Computed values

1. LuNiSi (I41md): HISS V/N 17 Å³ per atom
2. D022 TaPd3 (I4/mmm), -0.5% biaxial strain in the (110) plane: EAM (force field) ΔE vs. the undeformed cell 0.808 meV per atom, ⟨σ_∥⟩ (tension positive) -1.666 GPa
3. SiSe2 (P21/c): SevenNet-0 (machine-learned potential) (remark: doubtful: it includes the strain energy of another functional's geometry) enthalpy of formation -0.4 eV per atom; vs measured: SiSe2 (phase not stated): formation enthalpy -177.6 kJ/mol (single crystal, 298.15 K, fluorine combustion calorimetry)
4. NbSn2S2Se4 (P3m1, No. 156): DFT-LDA near-Fermi-level density of states (DOS, window half-width ≈ 0.2 eV) 0.599 states/eV per atom
5. NiCuSn (Imma, No. 74), P = 4.5 GPa: MACE-MPA-0 (machine-learned potential) V/N 14 Å³ per atom
6. PbS (P63mc, No. 186), +2% biaxial (0001) strain at constant perpendicular cell length: GLLB-SC directional harmonic mean hole mass ⟨1/m_h*⟩⁻¹ 0.783 m0; vs measured: unstrained PbS (Fm-3m): hole mass 0.1 m_e
7. Cu2CdSnSeS3 (P1, No. 1): B3PW91 theoretical band-gap energy 1.2 eV
8. Ir2CoPdSi2 (P3m1), -1% biaxial strain in the (0001) plane: HSEsol near-Fermi-level density of states (DOS, window half-width ≈ 0.4 eV) 0.284 states/eV per atom, spin polarization near the Fermi level -10.13 %, max. atomic spin moment m_s 2.143 μB